Calculated properties

## Al substituting for Sc at the Σ5 (310)[001] symmetric tilt grain boundary in L12 Al3Sc, 0.95 solute atoms per nm²
DFT-PBEsol results
remark: not checked against measurements
ΔE_seg, most stable site, referenced to the like site in bulk Al3Sc (negative for binding): -0.95 eV